compound, case, theory, remark, result
one He atom on free-standing monolayer h-BN with a four-atom hole (one N and its three neighbours) whose 6 rim atoms are replaced by O, -, RPBE-D3(0) on r2SCAN+rVV10 geometries, r2SCAN+rVV10 missed its lab check on the few such cases measured, "adsorption energy (in its physisorption well, negative if bound) -0.033 eV"
N/IrAl(110) (Al–Ir-terminated surface), lowest-energy site at a coverage of 2.0 N/nm², rev-vdW-DF2, this method missed its lab check on pure metals, "adsorption energy (N taken from gaseous NH3 minus 3/2 H2, negative if exothermic) 1.08 eV"
Cl/Al3Sc(111) (Al–Sc-terminated surface), lowest-energy site at a coverage of 1.1 Cl/nm², RPBE on rescaled rev-vdW-DF2 geometries, the same calculation in rev-vdW-DF2 missed its lab check on pure metals, "adsorption energy (Cl taken from gaseous HCl minus ½ H2, negative if exothermic) -1.25 eV"
"AlCl3 on GaN(10-10) with OH on all top Ga sites and H on all top N sites, one per site", "molecular adsorption, coverage 1.01 nm⁻²", HSE06-D3//r2SCAN+rVV10, "not checked against measurements; at best metastable, as a reacted form is lower in r2SCAN+rVV10", adsorption energy (against half a free Al2Cl6 molecule) -1.80 eV